Computed values

tetragonal K5MnZrNbO5F6 (P4, tetragonal) / r2SCAN+U+rVV10 / maximum atomic magnetic moment μ_max: 4.19 μB / Js: 0.00 T / FM stabilisation energy against the most favourable competing order: -24 meV per magnetic atom
Y3Ni2Be3Si3 (Imm2) / r2SCAN meta-GGA (remark: the magnetic order is undecided) / maximum atomic magnetic moment μ_max: 0.31 μB / Js: 0.04 T / absolute DOS spin polarization at EF: 4 % / FM stabilisation energy against the most favourable competing order: 0.0 meV per magnetic atom
tetragonal Ti3Ge (I-4, tetragonal) / r2SCAN meta-GGA (remark: the magnetic order is undecided) / maximum atomic magnetic moment μ_max: 0.39 μB / Js: 0.00 T / absolute DOS spin polarization at EF: 0.00 % / FM stabilisation energy against the most favourable competing order: -3 meV per magnetic atom
triclinic La4Gd4Cu4ZrTiO20 (P-1, triclinic) / r2SCAN+U / maximum atomic magnetic moment μ_max: 6.84 μB / Js: 0.00 T / FM stabilisation energy against the most favourable competing order: -76 meV per magnetic atom
Mn3Fe3Ge2 (P-6m2) / r2SCAN meta-GGA / maximum atomic magnetic moment μ_max: 3.56 μB / Js: 1.20 T / absolute DOS spin polarization at EF: 26 % / FM stabilisation energy against the most favourable competing order: -12 meV per magnetic atom
LaNi4Pd8 (I4/mmm) / r2SCAN meta-GGA / maximum atomic magnetic moment μ_max: 0.97 μB / Js: 0.28 T / absolute DOS spin polarization at EF: 65 % / FM stabilisation energy against the most favourable competing order: 36 meV per magnetic atom
monoclinic Ca2CuNi2V3O12 (P21/c, monoclinic) / r2SCAN+U / maximum atomic magnetic moment μ_max: 1.70 μB / Js: 0.00 T / FM stabilisation energy against the most favourable competing order: -4 meV per magnetic atom
tetragonal Pt2TaO6 (P42/mnm, tetragonal) / r2SCAN meta-GGA / maximum atomic magnetic moment μ_max: 0.26 μB / Js: 0.11 T / absolute DOS spin polarization at EF: 41 % / FM stabilisation energy against the most favourable competing order: 26 meV per magnetic atom